First-principles data

aqueous-phase ligand exchange equilibrium [Ru(H2O)6]³⁺ + C3H4N2 ⇄ [Ru(C3H4N2)(H2O)5]³⁺ + H2O, ligand, in any protonation state: imidazole; LC-ωPBE-D3(BJ)/SMD//B3LYP-D4 with no outer waters (remark: the same calculation in ωB97M-V/SMD missed its lab check; the method's mean absolute error on like measurements is 8.8 log units); base-10 logarithm of the binding constant K at 25 °C: 13.1
4H-SiC, nitrogen–boron complex (N_C–B_C), 4H stacking, Q = 0 e, at C positions with 4-fold (1.89 Å) and 4-fold (1.88–1.90 Å) Si coordination; DFT-r2SCAN; q_Bader(Si) for one atom 1.1 Å from the defect center: 2.56 e; q_Bader(Si) for one atom 2.1 Å from the defect center: 2.76 e; Si Bader charge (mean of 2 atoms, 2.5 Å from defect centre): 2.56 e; Si Bader charge (mean of 2 atoms, 3.0 Å from defect centre): 2.78 e; q_Bader(Si) for one atom 3.3 Å from the defect center: 2.56 e; C Bader charge (mean of 2 atoms, 3.4 Å from defect centre): -2.73 e
Ge (Fd-3m) doped with 0.463 at.% substitutional C (2.0×10²⁰ cm⁻³), neutral dopants in a periodic supercell, undoped r2SCAN lattice parameters, without SOC, CBM taken at L; LAK on r²SCAN geometries (remark: the same calculation in HSE06 missed its lab check; other states lie between the host-like edges); theoretical bandgap shift upon doping, measured between the host-like band edges: -0.029 eV
β-Si3N4(0001) (NH2: 6.0 nm⁻², NH: 6.0 nm⁻²), etch step (*N)ZrF3 + HF(g) → *NH + ZrF4(g) (HF breaking the last Zr-N back bond; once the site has reacted with 2 HF; Zr in place of the reacting Si atom; the site also has a dative bond to *NH2), computational cell spanning 1.50 nm² in the surface plane; transition-state theory on RPBE//r²SCAN+rVV10 (remark: r2SCAN+rVV10 missed its lab check on barriers; the products lie above the transition state); decadic logarithm of the barrier-crossing frequency per vacant site in s⁻¹ from the gas at 1 Torr and 250 °C: -3.1; decadic logarithm of the barrier-crossing frequency per vacant site in s⁻¹ from the gas at 1 Torr and 600 °C: -0.9
gas-phase dissociation ScMe2(OH) → ScMe(OH) + CH3; CCSD(T)//ωB97X-D3(BJ) (remark: not checked against measurements); bond dissociation energy at 0 K: 3.04 eV
O-terminated TiN(111) (1 ML of O on the sites of the next N layer, with H on one third of the O atoms), N atom (in C6H20N3Sn, which has no bond to the surface; bonded to H, 2 C and Sn; donating an H bond to O; one of 2 alike) of reacted Sn(NMe2)4 (split into C6H20N3Sn (with H2 from the slab, with no bond to the surface) and C2H7N (with H from the slab, with no bond to the surface)), 1.08 nm⁻² coverage; r²SCAN ΔSCF on r²SCAN+rVV10 geometries (remark: not checked against measurements; an idealized termination; other products may be lower; the hole is probably overscreened in this small cell); N 1s core-electron binding energy shift (ΔCEBE) relative to N attached to 2 C and one Sn in gaseous TDMASn, corrected by adding the work function of the surface without adsorbates: 0.49 eV; final-state (screening) part of the N 1s shift (relative to N bonded to 2 C and Sn in gaseous Sn(NMe2)4, after adding the adsorbate-free surface's work function): -0.80 eV
bare Si(100), with buckled dimers (p(2×2)), Br atom (in Br3Ti; bonded to Ti) of reacted TiBr4 (split into Br3Ti (on Si) and Br (on Si)), coverage 0.85 per nm²; r²SCAN on r²SCAN+rVV10 geometries (remark: other products may be lower); Bader effective charge of bromine in the ground state: -0.48 e
Si2N2O [Cmc2_1, #36], iron-on-silicon substitution, charge +1, spin 3/2, about C1 symmetry, nucleus: Fe with 1 O at 1.74 Å and 3 N at 1.79 to 1.80 Å, part of the defect and with the most spin; r²SCAN on HSE06 geometries (remark: the ground state is unsure); Voronoi spin population of the atom: 2.554 electrons
substrate-free Hf0.5Zr0.5O2 film with a thickness of 6 cation layers, cut parallel to the (100) plane of the polar Pca21 crystal, [001] polar axis, Hf and Zr on alternating atomic planes, NH3 adsorbed on both surfaces at 2 per 26 Å² each; r²SCAN+rVV10 (remark: not checked against measurements); surface energy σ (mean of both faces, relative to the crystal and free NH3 at 0 K): 0.6 J/m²; energy measured from the monoclinic (P21/c) bulk and a reservoir of free NH3 at 0 K: 192.2 meV per cation; parent-crystal ΔE vs. bulk monoclinic (P21/c): 38.7 meV per cation; ΔE_ads per NH3 vs. the bare slab (exothermic if negative): -1.031 eV
the gas-phase reaction BH3(OH2) → BH3 + H2O; r²SCAN-D4//PBE0-D3(BJ) (remark: this method missed its lab check); ΔH_diss(298 K) of the bond: 58.6 kJ mol⁻¹
(110) silicon with HfO2 over an interlayer of SiO2, Si dangling bond (backed by three Si, a centre of the Pb family) (charge +1; 1.2 Å into the Si from the Si/SiO2 interface at the channel's lower face; nearest its centre are Si at 0.0 Å, Si at 2.3 Å and Si at 2.3 Å) in a stack; PBEsol on HSE06 geometries (remark: atoms' shifts narrowly missed their lab check; one small model of the interface); initial-state Si 2p XPS shift produced by the defect at a single atomic site 0.0 Å from its center: 1.35 eV; defect-induced initial-state Si 2p binding-energy shift for one atom 2.3 Å from the defect center (lower-valued of 2 site types at that distance): 0.48 eV; average initial-state Si 2p BE shift due to the defect for the 2 atoms in the higher-valued of 2 groups 2.3 Å from its center: 0.59 eV; initial-state O 1s XPS shift produced by the defect at a single atomic site 3.1 Å from its center: 0.40 eV; initial-state O 1s XPS shift produced by the defect at a single atomic site 3.3 Å from its center: 0.45 eV; initial-state O 1s XPS shift produced by the defect at a single atomic site 3.4 Å from its center: 0.35 eV
Cu [Fm-3m, #225], isolated 3.92 nm thick (111) slab, decomposed using atomic-sphere projections, conduction along [10-1] at 300 K, film of 19 atomic planes; DFT-r2SCAN; G_layer/G_total (ballistic, layer 1 from the top): 5.5 %; G_layer/G_total (ballistic, layer 2 from the top): 5.1 %; G_layer/G_total (ballistic, layer 3 from the top): 5.3 %; G_layer/G_total (ballistic, layer 4 from the top): 5.2 %; G_layer/G_total (ballistic, layer 5 from the top): 5.3 %; G_layer/G_total (ballistic, layer 6 from the top): 5.3 %
elementary step SiCl2F2* + * → SiCl2F* + F* on CoSi2(111) with Si termination; r²SCAN+rVV10//rev-vdW-DF2 (remark: not checked against measurements); ΔE of reaction with adsorbates at infinite separation: -0.60 eV
bare Co(0001), C atom (bonded to 3 H and S) of intact adsorbed MeSH, coverage 1.19 per nm²; r²SCAN ΔSCF on r²SCAN+rVV10 geometries (remark: not checked against measurements; at best metastable, as a reacted form is lower); core-level C 1s binding-energy shift (relative to C bonded to 3 H and S in gaseous MeSH, after adding the adsorbate-free surface's work function): -1.51 eV; initial-state part of the C 1s shift (relative to C bonded to 3 H and S in gaseous MeSH, after adding the adsorbate-free surface's work function): 1.46 eV; final-state (screening) part of the C 1s shift (relative to C bonded to 3 H and S in gaseous MeSH, after adding the adsorbate-free surface's work function): -2.97 eV
gas-phase ion-pair formation e⁻ + CF3CH=CF2 → CF3CCF2⁺ (rearranged) + H⁻ + e⁻, parent molecule: 1,1,3,3,3-pentafluoropropene; B2GP-PLYP-D3(BJ)//ωB97X-D3(BJ) (remark: not checked against measurements); 0 K thermochemical threshold energy: 12.19 eV
gas-phase dissociative electron attachment e⁻ + SnMe2F2 → SnMe2F⁻ + F; r²SCAN-D4//ωB97X-D3(BJ) (remark: not checked against measurements); 0 K thermochemical threshold energy: 3.11 eV
hydroxylated α-Al2O3(0001) surface with 15.3 bridging OH groups per nm², band of the scissor of SiH2 bonded to Cl and O (mixed with the wag of SiH2 bonded to Cl and O; one mode per cell) at the reacting site after the step O-H* + SiH2Cl2 → O-SiH2Cl* + HCl, cell covering 1.4 square nanometres; DFT-PBEsol (remark: not checked against measurements; the product may have lower forms; rough, from few k-points); IIR per cell (in-plane, x + y): 0.4 km/mol
aqueous Ge-Si scission with NH2O⁻ as the etching species (Ge(SiH3)(OH)2-SiH3 cluster for SiGe), associative pathway, 3 additional explicit waters, etchant concentration 1 mol/L; ωB97M-V/C-PCM//B3LYP-D4 (remark: this method missed its lab check; the change with temperature is unreliable; ωB97M-V's barriers for Ge and SiGe are far above those from measured etch rates); log10 of the per-bond transition state theory rate in s⁻¹ at 80 °C in 1 M etchant: 1.3
the reaction CH3CH2CH2CH3* → CH3CH2CH2CH2* + H* on Si-terminated NbSi2(10-12); RPBE//rev-vdW-DF2 (remark: not checked against measurements); ΔE of reaction with adsorbates at infinite separation: -0.10 eV
amorphous In-Ga-Zn-O (In:Ga:Zn = 5:1:6), O atom (neighbours Zn at 1.96 Å (which has 4 O), Zn at 2.06 Å (5 O), Zn at 2.10 Å (5 O), In at 2.15 Å (6 O)), quenched, defect-free, sample ID 1, 1 eV broadening applied, energy calibrant: measured ZnO peak; r²SCAN with a full core hole (remark: such values missed their lab check; a learned potential made the glass); O K-edge absorption threshold (taken at a cross-section of 0.25 Mb): 531.57 eV; center of gravity of the O K-edge absorption from 528 to 548 eV: 538.50 eV; energy position of peak 1 of 2 in the O K-edge X-ray absorption near-edge structure: 533.5 eV; energy of the 2nd of 2 maxima in the oxygen K-edge X-ray absorption spectrum: 537.0 eV
Ag on Ti's site in amorphous Ti47N33O20, mean over sites; DFT-r2SCAN (remark: not checked against measurements; a learned potential made the glass); E_sub with μ_Ag and μ_Ti set to the bulk elements: 4.67 eV
gas-phase reaction AsCl2(NEtMe) → AsCl2 + NEtMe; r²SCAN-D4//PBE0-D3(BJ) (remark: not checked against measurements); ΔH_diss(298 K) of the bond: 226.5 kJ mol⁻¹
amorphous InGaZnO4 of low density (5.53 g/cm³), O atom (bonded to 3 Ga; 3.78 Å from the defect) at interstitial H (charge +1; as a hydroxyl; nearest metals Ga at 2.4 Å, In at 2.7 Å, Ga at 2.8 Å, Zn at 2.9 Å and In at 3.5 Å); DFT-r2SCAN (remark: not checked against measurements; a learned potential made the glass; without the cell's charged background, about 0.2 eV higher per unit of positive charge; with the core hole its sign may differ); initial-state O 1s binding energy relative to the average for oxygen in the defect-free film: 0.18 eV; O 1s binding energy shift without final-state effects, relative to the same atom in the absence of the defect: -0.23 eV
a-Al2O3/a-In3GaZn2O8 interface with a nearby oxygen vacancy, 0.4 Å deep in a-Al2O3, measured from interface 2; TASK (remark: one site in one model; a nearby site is lower; a lower state of another sort isn't counted; includes a wider rearrangement of the stack; a lower structure may be missing; the same calculation in HSE06 missed its lab check); thermodynamic transition level ε(+2/0) relative to the valence band maximum of amorphous In3GaZn2O8: 1.99 eV